| compound | space group | method | lowest optical phonon at the zone centre (negative if imaginary) [cm⁻¹] |
|---|---|---|---|
| LaCu2BiO2Te2 | P4mm | GGA-PBEsol | 37.56 |